DFT results

[hybrid DFT (HSE06)] SrCoO6Cl (space group No. 149): lowest optical phonon at the zone centre (negative if imaginary) = 128.5 cm⁻¹
[rVV10] Rb2PdS2 (space group No. 71), under uniaxial strain of +1% in the [100] direction, other dimensions fixed: computed smallest direct gap = 1.514 eV
[hybrid DFT (HSE06)] Ni2Al (space group No. 227), fixed Ni2In cell: net moment = 0.36 μB/atom
[MS-PBEl] ZnZr2N (space group R-3m): density of states within about 0.2 eV of the Fermi level = 0.516 states/eV per atom, mean Fermi velocity = 3.723 10⁵ m/s